Simulation summary

SiO2 film on the Si(001) substrate, Si atom (bonded to 3 O at 1.61 to 1.64 Å and 1 N at 1.71 Å; bonded to the added N; 3.2 Å into the amorphous SiO2 from the interface) at a Si dangling bond (backed by three O) with added NH2 (charge 0; 2.7 Å into the amorphous SiO2 from the interface) in a stack by HSE06 ΔSCF (remark: atoms' shifts narrowly missed their lab check; one small model of the interface; the frozen core made Si's shifts 12% too large in test molecules) → ΔBE (Si 2p, same atom, with defect minus without) 0.25 eV
diamond cubic Si, H_i–Bi_Si complex, charge 0, atom: Si with 1 H at 1.54 Å, 3 Si at 2.33 Å and 1 Bi at 2.90 Å, 1.5 Å from the defect by HSE06 ΔSCF on r²SCAN geometries (remark: such values missed their lab check; one k-point can split like atoms by about 0.3 eV; the frozen core may make Si's shifts 10 to 20% too large; it gave Si-H's shift the wrong sign) → Si 2p binding energy shift with respect to the pristine bulk -0.12 eV
(001) silicon with HfO2 over an interlayer of SiO2, Si atom (bonded to 3 O at 1.66 to 1.68 Å and 1 Si at 2.56 Å; 1.5 Å from the defect's centre; 2.4 Å into the amorphous SiO2 from the Si/SiO2 interface at the channel's lower face) at an O vacancy (charge 0; 1.3 Å into the amorphous SiO2 from the Si/SiO2 interface at the channel's lower face) in a stack by PBEsol ΔSCF on HSE06 geometries (remark: atoms' shifts narrowly missed their lab check; one small model of the interface; the frozen core made Si's shifts 12% too large in test molecules; includes this model's interface dipole) → Si 2p CLS vs. the average BE inside defect-free Si 2.93 eV, initial-state component of the Si 2p binding-energy shift, referenced to the average peak position inside the pristine silicon 2.07 eV, screening contribution to the Si 2p binding-energy shift with respect to the average inside the silicon without the defect 0.86 eV
model 2 of the polar SiO2/4H-SiC interfaces, Si atom (bonded to 3 O at 1.60 to 1.63 Å and 1 C at 1.86 Å; 1.2 Å into the amorphous SiO2 from the interface at the C face (000-1) of 4H-SiC) in a stack by PBEsol ΔSCF on HSE06 geometries (remark: atoms' shifts narrowly missed their lab check; one small model of the interface; the frozen core made Si's shifts 12% too large in test molecules; includes this model's interface dipole) → ΔEB(Si 2p) referenced to the average line position inside the 4H-SiC layer 1.74 eV, initial-state Si 2p core-level BE shift with the mean line inside the 4H-SiC taken as zero 0.82 eV, electronic relaxation contribution to the Si 2p BE shift from the average over interior silicon atoms of the 4H-SiC 0.92 eV
4H-SiC, O_C–O_C complex, 4H polytype, charge +2, on the C site with 4 Si at 1.88 to 1.90 Å, atom: Si with 1 O at 1.80 Å, 2 C at 1.86 Å and 1 Si at 2.37 Å, 1.8 Å from the defect by r²SCAN ΔSCF (remark: such values missed their lab check; the frozen core may make Si's shifts 10 to 20% too large) → silicon 2p core-electron binding energy minus its value at the same site in the defect-free lattice 1.26 eV, Si 2p core-level shift with respect to the site-averaged pristine bulk value 1.24 eV, initial-state Si 2p binding-energy shift with respect to the corresponding site in the pristine crystal 1.41 eV, final-state contribution to the Si 2p core-level shift relative to the same site in the perfect crystal -0.15 eV
SiO2-capped Si0.75Ge0.25(001) pseudomorphically strained to silicon, Si atom (bonded to 1 O at 1.64 Å and 3 Si at 2.31 to 2.34 Å; 2.4 Å into the Si0.75Ge0.25 from the interface) in a stack by r²SCAN ΔSCF on HSE06 geometries (remark: atoms' shifts narrowly missed their lab check; one small model of the interface; the alloy is an ordered stand-in; the frozen core made Si's shifts 12% too large in test molecules) → Si 2p binding energy shift relative to the average inside the Si0.75Ge0.25 layer 0.49 eV
Si4O5N2 film on the Si(001) substrate, Si atom (bonded to 4 Si at 2.36 to 2.47 Å; 1.9 Å from the defect's centre; 5.9 Å into the Si from the interface) at a Si vacancy (charge -1; spin moment 1 μB; 5.1 Å into the Si from the interface) in a stack by PBEsol ΔSCF on HSE06 geometries (remark: atoms' shifts narrowly missed their lab check; one small model of the interface; the mean of any spin-split line; atoms move off their sites; the defect has rebonded away from its first site; the frozen core made Si's shifts 12% too large in test molecules) → Si 2p CLS vs. the average BE inside defect-free Si -0.27 eV
beta-Si3N4 (#176), Si_N–B_Si complex, charge +2, on the N site with 3 Si at 1.73 Å, atom: Si with 2 N at 1.88 to 2.02 Å, 2 Si at 2.22 to 2.32 Å and 1 B at 2.35 Å, part of the defect by HSE06 ΔSCF on r²SCAN geometries (remark: such values missed their lab check; the frozen core may make Si's shifts 10 to 20% too large) → Si 2p binding energy shift with respect to the pristine bulk 0.36 eV